First-principles data

We ran HSE06-D3(BJ)//r²SCAN+rVV10 with a ωB97M-V cluster correction on the reaction Si-O-H* + LaCp3 → Si-O-La(C5H5)2* + CpH (next cycle's ligand exchange; following O-H* + SiCl4 → O-SiCl3* + HCl and then O-SiCl3* + H2O → O-SiCl2(OH)* + HCl and then O-SiCl2(OH)* + H2O → O-SiCl(OH)2* + HCl and then O-SiCl(OH)2* + H2O → O-Si(OH)3* + HCl; the grafted Si is bonded to one O of the surface) on (101) surface of α-cristobalite SiO2 with 4.9 Q³ silanols per nm² (A_cell = 1.63 nm²) (remark: not checked against measurements) and found that its adsorption energy E_ads of the reactant (negative = exothermic) is -1.52 eV, its reaction energy with reactants and products at infinite separation is -0.44 eV, its E(adsorbed products before desorption) − E(separated reactants) is -1.23 eV and its energy required to desorb the gaseous product is 0.79 eV.